First-principles data

When interstitial Zr in ZrOS (space group P213) is calculated with r2SCAN with HSE06 band edges, the transition level above valence band (+1/0) is 2.89 eV and the transition level below conduction band (+1/0) is 0.65 eV.
When La on Hg's site in AgHg2AlTe4 (space group I-42m) is calculated with r2SCAN+rVV10 with HSE06 band edges, the transition level above valence band (+1/0) is 0.96 eV and the transition level below conduction band (+1/0) is 0.00 eV.